compound; symmetry; system; functional; remark; result
MgCdZn₃S₅; #160; -; PBEsol; -; m_h* (harmonic average over directions) 0.529 m_e
HfTi3O8; P2; -; GLLB-SC; -; m_h* (harmonic average over directions) 1.690 m_e
YGaO3; C2/m; -; mBJ; -; m_h* (harmonic average over directions) 2.977 m_e
MgZrTiO5; Amm2; +3% shear strain between [100] and [010]; r2SCAN; -; "m_h* (harmonic average over directions) 3.193 m_e; strain energy 2.904 meV atom⁻¹; shear stress 2.491 GPa"
Mg₂TiGeO₆; #146; -0.8% uniaxial deformation along [0001]; SCAN; -; m_h* (harmonic average over directions) 1.639 m_e
ordered GaP₀.₅As₀.₅; #8; under biaxial strain of -1% in the (100) plane; LDA; -; "m_h* (harmonic average over directions) 0.158 m_e; strain energy 2.409 meV atom⁻¹; avg. in-plane stress (+ = tension) -1.795 GPa"
YSc2InN4; I4/mmm; -; r2SCAN+D3(BJ); doubtful; m_h* (harmonic average over directions) 0.535 m_e
β-quartz silicon dioxide; -; +1.5% shear, axes [1-100] and [11-20]; PBEsol; doubtful; m_h* (harmonic average over directions) 2.992 m_e
Bi2VAsO8; I-4; +0.8% biaxial strain in the (110) plane; PBE; doubtful; m_h* (harmonic average over directions) 1.148 m_e
Na₂La₂Si₃O₁₀; #139; -; PBE; -; m_h* (harmonic average over directions) 1.287 m_e
LaF3; Pnma; -; PBE; doubtful; m_h* (harmonic average over directions) 7.818 m_e
orthorhombic MgSiN2; Pna21; -1% biaxial strain in the (010) plane; r2SCAN; -; "m_h* (harmonic average over directions) 1.395 m_e; strain energy 1.959 meV atom⁻¹; avg. in-plane stress (+ = tension) -2.941 GPa"
Cu2ScAlO4; P-6m2; +1.5% biaxial strain in the (11-20) plane; PBEsol; doubtful; m_h* (harmonic average over directions) 1.575 m_e
Sr₃ZrTi₂O₉; #164; +1.5% shear, axes [11-20] and [0001]; WC; -; "m_h* (harmonic average over directions) 1.156 m_e; strain energy 1.054 meV atom⁻¹; shear stress 1.794 GPa"
RbScO2; P63/mmc; -; LDA; -; m_h* (harmonic average over directions) 1.286 m_e
LaYSc₂O₆; #164; +5.4% shear, axes [11-20] and [0001]; PBEsol; doubtful; m_h* (harmonic average over directions) 1.663 m_e
rock-salt CsCl; Fm-3m; -; PBEsol; doubtful; m_h* (harmonic average over directions) 1.792 m_e
lithium fluoroborate (LiBF₄); #63; -; PBEsol+U; doubtful: it relaxed to a cell whose proportions differ from the given one's by over 8%; m_h* (harmonic average over directions) 4.508 m_e
ordered GaP₀.₂₅As₀.₇₅; #38; under biaxial strain of +3% in the (001) plane, other dimensions fixed; r2SCAN+rVV10; -; "m_h* (harmonic average over directions) 0.109 m_e; strain energy 20.64 meV atom⁻¹; avg. in-plane stress (+ = tension) 4.715 GPa"
In₂NCl; -; sheet; PBE; -; m_h* (harmonic average over directions) 0.200 m_e
YInGa₂O₆; #146; -; PBE; doubtful; m_h* (harmonic average over directions) 2.761 m_e
BaPbZr2O6; Pmm2; +1% uniaxial strain along [001], other dimensions held; PBEsol; -; "m_h* (harmonic average over directions) 0.721 m_e; strain energy 0.941 meV atom⁻¹; uniaxial stress (tension positive) 2.304 GPa"
WSSe; #8; under biaxial strain of +0.8% in the (100) plane; LDA; -; m_h* (harmonic average over directions) 0.690 m_e
Zr₂SiGe₃N₈; #8; -; PBEsol; doubtful; m_h* (harmonic average over directions) 1.107 m_e